DFT-r2SCAN gives Bi₂RuLiO₆ (#14) (remark: not the ground state) a largest local spin magnetic moment μ_spin of 1.692 Bohr magnetons.